Calculated properties

- Hf3MnCo8 (space group R3m): DFT-r2SCAN calculated bandgap energy 0.0 eV
- DyFe6Ge6 (dysprosium iron germanide) (space group Cmcm, orthorhombic): DFT-r2SCAN (remark: 4f levels left out) calculated bandgap energy 0.0 eV
- Sr8NiMn2N8 (space group C2/m): DFT-HSE06 calculated bandgap energy 0.8 eV
- β-CsSb (space group P21/c): r²SCAN+rVV10 calculated bandgap energy 0.8 eV [lab value: CsSb (P212121): band gap 0.8 eV]
- K2Y2HfSe6 (potassium yttrium hafnium selenide) (space group C2/m, monoclinic): r²SCAN+rVV10 calculated bandgap energy 1.9 eV
- Rb2Zr6O13 (space group C2/m): DFT-HSE06 calculated bandgap energy 6.0 eV
- KMo2(P2O7)2 (space group P-1): DFT-HSE06 calculated bandgap energy 1.0 eV
- K2AgSnCl8 (potassium silver tin chloride) (space group P-1, triclinic): r²SCAN+rVV10 calculated bandgap energy 0.7 eV
- Tl2Co3F8 (thallium cobalt fluoride) (space group C2/m, monoclinic): DFT-HSE06 calculated bandgap energy 4.2 eV
- F1 K1 Nb2 O6 Sr1 (space group Immm, orthorhombic): DFT-HSE06 calculated bandgap energy 3.4 eV
- ZnMoF6 (space group C2/m): DFT-HSE06 calculated bandgap energy 2.2 eV
- NbWO5 (niobium tungsten oxide) (space group C2/c, monoclinic): GW (G0W0 from HSE06) calculated bandgap energy 1.4 eV
- VNi4Ga3 (space group P4/mmm): DFT-r2SCAN calculated bandgap energy 0.0 eV
- CaPdSi (calcium palladium silicide) (space group P2_1/c, monoclinic): DFT-HSE06 calculated bandgap energy 0.0 eV
- Pb2Cu10O4(SeO3)4Cl7 (space group Cm): DFT-HSE06 calculated bandgap energy 2.6 eV
- (H3O)C2O2Cl2F·5H2O (space group P-1, triclinic): DFT-HSE06 calculated bandgap energy 6.5 eV